Calculated properties

Compound & Space group & Case & Functional & Remark & Result \\
\hline
bixbyite In$_2$O$_3$ & #206 & indium-site antimony, site 8a at 0 0 0, in the growth that favours it most & r2SCAN with HSE06 band edges & further charges may be stable & formation energy with Fermi level at valence band top (charge +2) -5.13 eV; formation energy with Fermi level at valence band top (charge +1) -2.63 eV; formation energy with Fermi level at valence band top (charge 0) -0.06 eV \\
monoclinic Dy$_2$O$_3$ & #12 & oxygen-site fluorine, site 4i at 0.03 0 0.66, in the growth that favours it most & r2SCAN with HSE06 band edges & further charges may be stable & formation energy with Fermi level at valence band top (charge +1) -4.01 eV; formation energy with Fermi level at valence band top (charge -1) 6.57 eV \\
ordered MgTe$_{0.5}$S$_{0.5}$ & #156 & magnesium-site aluminum, site 1b at 1/3 2/3 0.44, in the growth that favours it most & r2SCAN+rVV10 with HSE06 band edges & - & formation energy with Fermi level at valence band top (charge +1) -1.54 eV; formation energy with Fermi level at valence band top (charge 0) 0.78 eV; formation energy with Fermi level at valence band top (charge -1) 3.70 eV \\
Cs5BiMo4O16 & C2/c & N on O's site, site 8f at 0.19 0.37 0.26, in the growth that favours it most & r2SCAN with HSE06 band edges & - & formation energy with Fermi level at valence band top (charge +3) 0.51 eV; formation energy with Fermi level at valence band top (charge +2) 0.43 eV; formation energy with Fermi level at valence band top (charge 0) 3.34 eV; formation energy with Fermi level at valence band top (charge -1) 5.12 eV \\
AgBiSCl$_2$ & #63 & bismuth-site lead, in the growth that favours it most & r2SCAN with HSE06 band edges & further charges may be stable & formation energy with Fermi level at valence band top (charge -1) 1.12 eV \\
ordered GeTe$_{0.5}$Se$_{0.5}$ & #6 & selenium-site nitrogen, in the growth that favours it most & r2SCAN+rVV10 with HSE06 band edges & - & formation energy with Fermi level at valence band top (charge 0) 1.86 eV; formation energy with Fermi level at valence band top (charge -1) 1.86 eV \\
Na$_2$PtSe$_2$ & #36 & selenium-site fluorine, site 4a at 0 0.05 0.26, in the growth that favours it most & r2SCAN with HSE06 band edges & - & formation energy with Fermi level at valence band top (charge +1) 1.81 eV; formation energy with Fermi level at valence band top (charge 0) 2.52 eV; formation energy with Fermi level at valence band top (charge -1) 3.30 eV; formation energy with Fermi level at valence band top (charge -2) 5.48 eV \\
Sr$_6$SnO$_8$ & #225 & strontium-site vacancy, in the growth that favours it most & r2SCAN with HSE06 band edges & - & formation energy with Fermi level at valence band top (charge +2) 2.68 eV; formation energy with Fermi level at valence band top (charge +1) 3.21 eV; formation energy with Fermi level at valence band top (charge -1) 4.41 eV; formation energy with Fermi level at valence band top (charge -2) 6.06 eV \\